crystal & case & theory & remark & relaxation contribution to the Zn 2p3/2 chemical shift with respect to the substrate peak [eV] \\
\hline
hydroxylated wurtzite ZnO(0001) with a bridging OH density of 5.6 × 10¹⁴ cm⁻² & surface Zn atom (bonded to H and 3 O; 1.4 Å below the adsorbate-free surface's top heavy atom) beside intact adsorbed trisilylamine, coverage 0.92 per nm² & r²SCAN ΔSCF on r²SCAN+rVV10 geometries & its lab check passed, but had no case like this; the slab has an unscreened polarization field; at best metastable, as a reacted form is lower; a bond of the surface opens & -0.19 \\